indium zinc oxide (amorphous, 1 In per 5 Zn), In atom (neighbours O at 2.05, 2.06, 2.10, 2.22 and 2.42 Å; nearest metal Zn at 2.92 Å; 4.22 Å from the defect) at interstitial H (charge 0; as H on metal; nearest metals Zn at 1.7 Å, Zn at 1.7 Å, Zn at 2.4 Å, Zn at 2.5 Å and Zn at 2.9 Å); LAK on r²SCAN geometries (remark: a learned potential made the glass; the structure isn't a minimum in HSE06; the isotropic part lacks core polarization; this form is never the stable one in HSE06); isotropic ¹¹⁵In hyperfine coupling -39.4 MHz; principal ¹¹⁵In hyperfine value (smallest in size) -36.2 MHz; principal ¹¹⁵In hyperfine value (middle in size) -40.9 MHz; principal ¹¹⁵In hyperfine value (largest in size) -41.1 MHz
CH₃O adsorbate on Ru/Si-terminated RuSi(110) in the CsCl structure; optB88-vdW//rev-vdW-DF2 (remark: the same calculation in rev-vdW-DF2 missed its lab check); formation energy (against CH4(g), H2O(g) and H2(g)) 0.40 eV
Si-doped polar orthorhombic (Pca2_1) HfO₂ with Si on 6.25% of the cation sites and uncompensated vacancies on 3.12% of the O sites, zero external stress, random alloy modelled by one Hf₃₀Si₂O₆₂ SQS; HSE (remark: not checked against measurements); calculated band gap (counting any defect levels) 2.35 eV
one Ta atom on free-standing monolayer 1T-TiS2 with two S vacancies, one in each face and as close as they can be; rev-vdW-DF2 on r²SCAN+rVV10 geometries (remark: the same calculation in r2SCAN+rVV10 missed its lab check; includes a lasting relaxation of the sheet; the empty opening is metastable); energy relative to the free atom (at the transition state for passing through) -5.34 eV; energy relative to an adatom on the pristine sheet (at the transition state for passing through) 1.40 eV
amorphous InGaZnO4, Ga atom (bonded to 5 O; 2.36 Å from the defect) at interstitial H (charge +1; as a hydroxyl; nearest metals Ga at 2.4 Å, Zn at 2.4 Å, Zn at 2.5 Å, Zn at 2.8 Å and Ga at 2.9 Å); r²SCAN (remark: such values missed their lab check; a learned potential made the glass); quadrupole coupling C_Q of ⁷¹Ga 10.4 MHz; field-gradient asymmetry η 0.78
a-SiO₂ slab with 4.1 surface OH per nm², inhibitor layer of butanethiol (bound by BuSH + OH* → C4H9S* + H2O), in-plane cell area 1.45 nm²; HSE06-D3(BJ)//r²SCAN+rVV10 (remark: r2SCAN+rVV10 missed its lab check on layers' densities and losses; one patch of a glass that a learned potential made; the full layer is unfavourable at 200 °C and 100 Pa; the slab has a lower form; this layer may not form); reaction energy per added molecule (from 2.8 to 3.4 per nm²) 0.53 eV; reaction energy per added molecule (from 3.4 to 4.1 per nm²) 1.00 eV
AlHCl₂/Co(0001); rev-vdW-DF2 (remark: a bond is so stretched that an adsorbate may be little more than its pieces; some starts fell apart, so it may be short-lived); zero-point energy change on adsorption 0 eV; net Bader charge on the adsorbate 0.00 e; work function change on adsorption (one adsorbate per 0.85 nm²) 0.02 eV; highest harmonic wavenumber of the adsorbate 1885 cm-1
an isolated pair of neutral Ca and Ba atoms, lowest electronic state found, relative to the separate atoms; scalar-relativistic MP2 (remark: not checked against measurements); interaction energy (0.4 Å apart) 3463.6 eV; interaction energy (0.45 Å apart) 2531.4 eV; interaction energy (0.5 Å apart) 1884.2 eV; interaction energy (0.7 Å apart) 638.4 eV; interaction energy (0.8 Å apart) 412.3 eV; interaction energy (0.9 Å apart) 279.4 eV
β-Si₃N₄ (#176), Re-for-Si substitution (ReSi), M_tot = 1 μ_B at q = 0, M_tot = 0 μ_B at q = -1; DD-r²SCAN (remark: such values missed their lab check); relaxation energy (charge 0, from the geometry of charge -1) 0.69 eV; Huang Rhys factor (charge 0, from the geometry of charge -1) 15; effective phonon energy (charge 0, along the 0/-1 configuration coordinate) 37 meV; relaxation energy (charge -1, from the geometry of charge 0) 0.70 eV; Huang Rhys factor (charge -1, from the geometry of charge 0) 15; effective phonon energy (charge -1, along the 0/-1 configuration coordinate) 37 meV
monoclinic (P21/c) HfO2 with Sr on 6.25% of the cation sites and compensating vacancies on 3.12% of the O sites, clamped to the polar phase's (001) plane at 0% biaxial strain, in its own lowest orientation, one quasi-random Hf30Sr2O62 cell; LDA (remark: not checked against measurements); mean static permittivity (at fixed strain) 17.8; static permittivity normal to the film (at fixed strain, with its long axis along the film's normal and its twofold axis in the film's plane) 15.2; mean optical permittivity 4.90; lowest principal static permittivity (at fixed strain) 14.9; middle principal static permittivity (at fixed strain) 18.5; highest principal static permittivity (at fixed strain) 20.0
amorphous Ga-Zn oxide (Ga:Zn = 1:5), Zn atom (bonded to 3 O; 1.90 Å from the defect) at an O vacancy (charge 0; the missing O was bonded to 4 Zn; nearest metals Zn at 1.4 Å, Zn at 1.9 Å, Zn at 1.9 Å, Ga at 3.3 Å and Zn at 3.5 Å); r²SCAN (remark: not checked against measurements; a learned potential made the glass; with the core hole its sign may differ); initial-state Zn 1s binding-energy shift (relative to its element's mean in the defect-free film) 0.56 eV; initial-state Zn 1s binding-energy shift (relative to the same atom without the defect) 0.01 eV
bare AlN (101̄0) substrate, C atom (in C4H12NSi; bonded to 3 H and Si; one of 2 alike) of reacted SiMe3(NMe2) (split into C4H12NSi (on Al and N) and CH3 (on Al)), adsorbate coverage of 1.08 per nm²; r²SCAN on r²SCAN+rVV10 geometries (remark: other products may be lower); Bader charge of C (ground state) -0.77 e; Bader charge of C (with the core hole, counting its charge) -1.44 e; adsorbate's gain of Bader electrons with the core hole (which overstates the charge transfer) 0.15
hexagonal MoP, r2SCAN-relaxed structure; r²SCAN; ballistic conductance per area (across the (0001) plane) 0.739 ×10¹⁵ S/m²; ballistic conductance per area (across the (10-10) plane) 0.594 ×10¹⁵ S/m²; ballistic conductance per area (across the (11-20) plane) 0.601 ×10¹⁵ S/m²; ballistic conductance per area (across the (10-11) plane) 0.684 ×10¹⁵ S/m²
thermal ALD of Mo on Mo(110) from Mo(PhMe)2, then NH3, then H2, doses: 10 Pa for 2 s then 100 Pa for 10 s then 100 Pa for 10 s, with 5 s purges; a mean-field microkinetic model on RPBE//rev-vdW-DF2 (worse than guessing on published processes) (remark: this model missed its lab check; the model has no sink for the precursor's carbon, so any that stays limits growth; no growth of Mo, with solid Mo2C favoured; that may be false, as this functional puts deposition too far uphill; not yet steady); net Mo growth per cycle (400 °C) 0.0065 atoms/nm²
solution-phase reaction H₂O + Zn(OH)(OIn(OH)₂(H₂O))(H₂O)₂ → In(OH)₃(H₂O) + Zn(OH)₂(H₂O)₂ (H2O solvent), 1 molar in pure water, molecules treated as undissociated, explicit solvent omitted; PBE0-D3(BJ)/SMD//B3LYP-D4 (remark: checked against only a few measurements); Gibbs energy of reaction at 25 °C 64.5 kJ/mol
Hf₀.₅Zr₀.₅O₂/SiO₂/Si(001), O atom (bonded to 2 Si at 1.65 to 1.66 Å with an angle of 139°; 2.6 Å from the defect's centre; 2.9 Å into the amorphous SiO2 from the Si/SiO2 interface at the channel's upper face) at an O vacancy (charge 0; 2.2 Å into the amorphous SiO2 from the Si/SiO2 interface at the channel's upper face) in a stack; HSE (remark: one small model of the interface); intrinsic-atomic-orbital (IAO) charge of O (ground state) -0.91 e
gaseous CoCp, name: (cyclopentadienyl)cobalt; ωB97M-V without VV10//ωB97X-D3(BJ); dipole moment 2.80 D
gaseous MnCp(CO)2(thf), thf: tetrahydrofuran; PBE0-D3(BJ); dipole moment 4.96 D; HOMO energy -5.55 eV; calculated HOMO-LUMO gap 5.06 eV; zero-point energy 583.9 kJ/mol; standard entropy at 298 K 512 J/(mol K); harmonic wavenumber of the strongest infrared band 1994 cm-1
two-atom system of uncharged S and Ca in free space, lowest-energy state found, separate α and β spatial orbitals; scalar-relativistic r²SCAN; net number of unpaired spins (0.45 Å apart) 2; net number of unpaired spins (0.5 Å apart) 2; net number of unpaired spins (0.6 Å apart) 2; net number of unpaired spins (0.7 Å apart) 4; net number of unpaired spins (0.9 Å apart) 2; net number of unpaired spins (1 Å apart) 2
α-AlF3(01-12) at its sixfold site, ligand transfer F* + BCl3 → Cl* + BFCl2, which hands Cl to a top Al atom (originally bonded to 6 F; already with 2 Cl in place of as many F), 1.92 nm² cell; transition-state theory on r²SCAN+rVV10 (remark: this method missed its lab check on barriers; a higher saddle may lie on the way; the barrier may be largely the molecule's release from another site; the products lie above the transition state); log10 of the rate of crossing the barrier in s⁻¹ (from the gas at 1 Torr, per free site, 250 °C) -16.0; log10 of the rate of crossing the barrier in s⁻¹ (from the gas at 1 Torr, per free site, 350 °C) -13.1; log10 of the rate constant of crossing the barrier in s⁻¹ (from the adsorbed state, 150 °C) -20.2; log10 of the rate constant of crossing the barrier in s⁻¹ (from the adsorbed state, 250 °C) -13.8; log10 of the rate constant of crossing the barrier in s⁻¹ (from the adsorbed state, 350 °C) -9.4
clean (001) surface of C54-type TiSi₂, reaction [C6H6N]* + MoO2Cl2 → Cl* + [C6H6N]MoO2Cl* at a full inhibitor layer of aniline (bound by aniline → C6H6N* + H*; 4.5 per nm²), 10 Pa gas pressure, 1.57 nm² cell; transition-state theory on optB88-vdW//r²SCAN+rVV10 (remark: not checked against measurements; from a constrained structure, not a true saddle; the slab has a lower form; the top may be a constrained point on the way into the layer; with estimated vibrations); Arrhenius activation energy of the reaction from the adsorbed state (400 °C) 1.16 eV; log10 of the rate constant of the reaction from the adsorbed state in s⁻¹ (400 °C) 3.5; log10 of the reverse rate constant in s⁻¹ (400 °C) -2.7; log10 of the reaction probability per collision (400 °C) -10.6
L10 PdZn; PBEsol + Boltzmann transport (remark: the same calculation in r2SCAN missed its lab check); phonon-limited resistivity at 295 K (along a) 4.66 μΩ cm; phonon-limited resistivity at 295 K (along c) 2.46 μΩ cm; phonon-limited resistivity at 295 K (averaged over directions) 3.59 μΩ cm
N₂O on clean CoSi₂(111) with a Si-Co-Si trilayer termination, molecularly adsorbed at 0.91 per nm²; r²SCAN+rVV10 (remark: not checked against measurements; at best metastable, as a reacted form is lower in r2SCAN+rVV10); adsorption energy (negative if bound) -1.58 eV
hydroxylated m-ZrO₂(1̄11) with 4.5 × 10¹⁴ bridging OH/cm², reaction O-H* + MoCl5 → O-MoCl4* + HCl at a full inhibitor layer of bis(dimethylamino)dimethylsilane (bound by SiMe2(NMe2)2 + H* → SiC4H12N* + C2H7N; 2.3 per nm²), less one molecule per cell,, 10 Pa gas pressure, 1.33 nm² cell; transition-state theory on ωB97M-V//r²SCAN+rVV10 (remark: not checked against measurements; with estimated vibrations); Arrhenius activation energy of the reaction from the adsorbed state (400 °C) 1.96 eV; log10 of the rate constant of the reaction from the adsorbed state in s⁻¹ (400 °C) -1.1; log10 of the reverse rate constant in s⁻¹ (400 °C) 1.2; log10 of the reaction probability per collision (400 °C) 0.0
β-Nb₂N; rev-vdW-DF2; highest phonon frequency, without LO-TO splitting 592 cm-1; zero-point energy 0.059 eV/atom; vibrational entropy at 298 K per mole of formula units 62.9 J/(mol K)
wurtzite CoO(0001) with 5.7 bridging OH per nm² (a model of cobalt's native oxide) versus amorphous Si3N4 with 4.3 NH2 and 4.3 NH per nm², initial uptake of MoF6 with no inhibitor, precursor gas at 10 Pa; transition-state theory on optB88-vdW//r²SCAN+rVV10 (no better than guessing on published processes) (remark: r2SCAN+rVV10 missed its lab check on sticking probabilities; first steps on ideal surfaces, not a film's selectivity; one patch of a glass that a learned potential made; the slab has a lower form; this approach missed its lab check on selectivity; this method nearly closes the oxide's gap; uptake on oxidised Co may be too high); log10 of the uptake rate on oxidised Co over that on Si3N4 (250 °C) 0.5; log10 of the uptake rate on oxidised Co over that on Si3N4 (400 °C) 1.8
GaN, nitrogen–gallium divacancy (VN–VGa), M_tot = 1 μ_B at q = +3, M_tot = 2 μ_B at q = +2; HSE (remark: the spin is unsure; may be a broken-symmetry spin state); mass-weighted displacement ΔQ between the charge states (+3/+2) 1.95 amu^½ Å; largest displacement of an atom between the charge states (+3/+2) 0.21 Å
N(CH₃)₂ adlayer on the Si/Ti-terminated Ti₅Si₃(0001) surface, slab cell with a surface area of 1.44 nm²; rev-vdW-DF2 (remark: the program warned about an electronic state); work function (0.7 per nm²) 3.94 eV; mean Bader charge per adsorbate (0.7 per nm²) -0.66 e; work function (1.4 per nm²) 3.43 eV; mean Bader charge per adsorbate (1.4 per nm²) -0.69 e; work function (2.1 per nm²) 2.98 eV; mean Bader charge per adsorbate (2.1 per nm²) -0.71 e
N₂ adsorption complex on clean Ti(0001), molecularly adsorbed at 0.84 per nm²; rev-vdW-DF2 (remark: the program warned about an electronic state); shortest bond from adsorbate N to surface Ti 1.94 Å
trisilylamine adsorbed on a free monolayer of MoS2, molecularly adsorbed at 0.72 per nm²; HSE06-D3//r²SCAN+rVV10 (remark: not checked against measurements); adsorption energy (negative if bound) -0.80 eV
In-Ga-Zn oxide (amorphous, 1:3:6 metal atomic ratio), Zn atom (neighbours O at 1.87, 2.00, 2.12, 2.18 and 2.33 Å; nearest metal Zn at 2.88 Å; 2.84 Å from the defect) at interstitial H (charge 0; as H on metal; nearest metals Zn at 1.7 Å, Zn at 1.7 Å, Ga at 2.8 Å, Zn at 2.8 Å and Zn at 3.1 Å); HSE06 on r²SCAN geometries (remark: a learned potential made the glass; the structure isn't a minimum in HSE06; the isotropic part lacks core polarization; this form is never the stable one in HSE06); isotropic ⁶⁷Zn hyperfine coupling -4.8 MHz; principal ⁶⁷Zn hyperfine value (smallest in size) -4.7 MHz; principal ⁶⁷Zn hyperfine value (middle in size) -4.8 MHz; principal ⁶⁷Zn hyperfine value (largest in size) -5.1 MHz
bare (110) face of tungsten, MoOCl4 adsorbed on a full inhibitor layer of butylphosphonic acid (bound by BuPO3H2 → PC4H10O3* + ½ H2; 5.4 per nm²), less one molecule per cell,, in-plane cell area 1.48 nm²; transition-state theory on optB88-vdW//r²SCAN+rVV10 (remark: not checked against measurements; each molecule is taken to wait as the bound ion; the adsorbed precursor is ionized, so this holds only at about one per cell; the reference layer relaxed to a lower form; with estimated vibrations); Arrhenius activation energy of molecular desorption (400 °C) 2.60 eV; log10 of the rate constant of molecular desorption in s⁻¹ (250 °C) -8.5; log10 of the rate constant of molecular desorption in s⁻¹ (400 °C) -2.9; log10 of the rate constant of molecular desorption in s⁻¹ (550 °C) 0.7